Simulation summary

crystal	space group	method	computed least direct gap [eV]
triclinic CsRbKAs7	P1, #1	r2SCAN	1.54